Calculated properties

## isolated neutral Se–Rh atom pair, lowest electronic state obtained, classical binary collision, repulsive part of the potential only, energy in the centre-of-mass frame
scalar-relativistic LDA results
remark: not checked against measurements
transport cross section at 100 eV: 4.35 Å²
transport cross section at 300 eV: 2.88 Å²
transport cross section at 1000 eV: 1.58 Å²
transport cross section at 3000 eV: 0.835 Å²

## aqueous cleavage of the B-O bond of [B(OH)2F-OSiH3]⁻ (a cluster model of borosilicate glass) by water (helped by H3PO4), dissociative reaction path, 1 M etchant, 3 added explicit waters
ωB97M-V/SMD//B3LYP-D4 results
remark: this method missed its lab check
electronic complexation energy (reactant complex minus separated reactants): -61.2 kJ mol⁻¹
electronic energy of the first transition state relative to the separated reactants (B-O breaks): -39.0 kJ/mol
electronic energy of the intermediate relative to the separated reactants (with the bond broken and nothing in its place): -53.8 kJ/mol
electronic energy of the second transition state (formation of the B–O bond) with respect to the isolated reactants: -39.2 kJ mol⁻¹
ΔEel(separated reactants → product complex): -60.2 kJ mol⁻¹

## (-201) TB in monoclinic ZrO2
GGA-PBEsol results
remark: not checked against measurements
work of separation per unit area: 1.70 J m⁻²

## C [#227], Al hopping between interstitial positions, path: the lowest for long-range travel, charge +3
r²SCAN results
remark: this method missed its lab check
migration barrier at a hydrostatic volumetric strain of -1.5%: 1.951 eV
migration barrier at a hydrostatic volumetric strain of +1.5%: 1.818 eV
Em at -2% biaxial (001) in-plane strain, most favourable orientation: 2.038 eV
Em at +2% biaxial (001) in-plane strain, most favourable orientation: 1.722 eV
migration energy at -1% strain under uniaxial stress along [110], most favorable orientation: 1.797 eV
migration energy at +1% strain under uniaxial stress along [110], most favorable orientation: 1.724 eV

## β-Si3N4 (0001) facet functionalized with NH2 at 6.0/nm² and NH at 6.0/nm², N atom (in C6H23HfN6Ti; bonded to 2 H and Hf; accepting an H bond from N) of the adsorbed product of the step Hf-N-H* + Ti(NMe2)4 → Hf-N-Ti(NMe2)3* + HNMe2 (earlier: HfCl4 binds at N-H and loses Cl as HCl, then NH3 replaces the grafted group's Cl with NH2, releasing HCl (three times)), adsorption density 0.67 nm⁻²
r2SCAN+rVV10 results
remark: the product may have lower forms
shortest N-H bond distance: 1.01 Å
largest bonded N–H distance: 1.02 Å
bond distance R(N–Hf): 2.17 Å
accepted H-bond length (H···acceptor, N donor): 1.87 Å
vertical distance above the highest heavy atom of the adsorbate-free surface: 1.9 Å

## clean Cu(111), Cl atom (bonded to 3 Cu of the surface; one of 3 alike) of reacted PCl3 (split into P (on Cu) and 3 × Cl (on Cu)), adsorption density 1.14 nm⁻²
r2SCAN on r2SCAN+rVV10 geometries results
remark: other products may be lower
Cl Bader charge (ground state): -0.52 e
net Bader charge of the core-ionized chlorine atom, core-hole charge included: -0.01 e
number of electrons gained by the adsorbate on core-hole formation from Bader analysis, which overestimates the charge transfer: 0.61
initial-state Cl 2p3/2 CLS range over like atoms (max − min): 0.11 eV

## HfO2 (polar orthorhombic Pca2₁) doped with Al on 6.25% of the cation sublattice and charge-balanced by vacancies on 1.56% of O sites, (111) film, biaxial strain ε = +2%, one quasi-random cation arrangement in a Hf30Al2O63 cell
r2SCAN+rVV10 results
ECN of Al: 5.1
average bond distance of Al to its bonded neighbors: 1.913 Å
ECN of Hf: 6.5
average bond distance of Hf to its bonded neighbors: 2.125 Å
ECN of O: 3.3
average bond distance of O to its bonded neighbors: 2.112 Å

## CH* + O* → OH* + C* on the W(110) surface
RPBE//rev-vdW-DF2 results
remark: not checked against measurements
energy change of the surface reaction, each species adsorbed on its own: 1.55 eV

## reaction 3 Ir(CH2CHCH2)3(g) + 5 SiH3N(CH3)2(g) → Ir3Si5(s) + 32/3 CH3CHCH2(g) + 5 HCN(g) + 21/2 H2(g)
RPBE//rev-vdW-DF2 results
remark: this method missed its lab check, putting depositions too far uphill
reaction energy without zero-point or thermal corrections: -2.34 eV
free energy change of the reaction at 200 °C, 1 bar of each gas: -16.58 eV
free energy change of the reaction at 300 °C, 1 bar of each gas: -19.20 eV
free energy change of the reaction at 400 °C, 1 bar of each gas: -21.81 eV

## hydroxylated (-111) surface of monoclinic HfO2 with 2.3 terminal and 2.3 bridging OH groups per nm², C atom (in C13H17Hf; bonded to H, 2 C and Hf; one of 8 alike) of the adsorbed product of the step O-H* + Hf(MeCp)2Me(OMe) → O-Hf(MeCp)2Me* + MeOH, adsorption density 0.76 nm⁻²
HSE06 ΔSCF on r2SCAN+rVV10 geometries results
remark: its lab check passed, but had no case like this; the product may have lower forms
binding energy Eb of the carbon 1s level with respect to the vacuum level of the surface without adsorbates (calibrated to one measured line): 289.59 eV

## gas-phase dissociative electron attachment e⁻ + BH2(OMe) → BH2⁻ + OCH3
B2GP-PLYP-D3(BJ)//ωB97X-D3(BJ) results
remark: not checked against measurements; a ground state's spin is unsure
thermodynamic threshold (T = 0 K): 5.81 eV

## 5-layer stack of MoS2 in AbA BcB CaC AbA CaC stacking, site order: bottom to top, uppercase = anion
optB86b-vdW results
remark: not checked against measurements
electrostatic potential offset of layer 2 relative to layer 1 (averaged over each layer's atoms, layers labelled from the bottom): -50.4 mV
electrostatic potential offset of layer 3 relative to layer 2 (averaged over each layer's atoms, layers labelled from the bottom): -59.5 mV
electrostatic potential offset of layer 4 relative to layer 3 (averaged over each layer's atoms, layers labelled from the bottom): -58.0 mV
electrostatic potential offset of layer 5 relative to layer 4 (averaged over each layer's atoms, layers labelled from the bottom): 48.7 mV